Q: What does DFT-r2SCAN give for the (010) facet of ordered Mg$_{0.4}$Cd$_{0.6}$S$_{0.2}$Te$_{0.8}$ (Cm) (t$_{film}$ = 4.5 Å)?
A: The specific surface energy is 0.29 J m-2.

Q: What does PET-OMat-S (machine-learned potential) give for CoPtCu (I4mm)?
A: The ΔE$_f$ is -0.01 eV atom⁻¹.

Q: What does DFT-HSE06 give for BaPbAl$_4$O$_8$ (Pm)?
A: The cell volume per atom is 14.7 A^3/atom.

Task: estimate the DFT-r2SCAN result for Cl substituting for Se in Zr3Ti3CoSe2 (P-62m) (8.33% Cl).
Answer: electronic density of states near the Fermi level (within about 0.4 eV) 0.730 states/eV per atom

Q: What does DFT-r2SCAN give for Sn$_\text{In}$ (site 3 of 3) in ordered In$_{0.75}$Ga$_{0.25}$As (P$\bar{4}$m2) (1 of 12 replaced) (remark: doubtful)?
A: The substitution energy is 1.10 eV.

Task: estimate the HSEsol result for Zn2SSe (Pmn21).
Answer: cell volume per atom 20.7 A^3/atom

Q: What does DFT-HSE06 give for MgTiZn6 (P4/mmm) (remark: doubtful: it relaxed to a cell whose proportions differ from the given one's by over 8%)?
A: The electronic density of states near the Fermi level (within about 0.4 eV) is 0.341 states/eV per atom.

Q: What does DFT-r2SCAN give for Ta$_8$VMo$_3$ (I4mm)?
A: The theoretical bandgap is 0.00 eV.